First-principles data

HSEsol predicts that Ga$_3$AsP$_3$H$_3$ [No. 36] (remark: without LO-TO splitting) has a highest zone-center phonon of 2406 cm-1.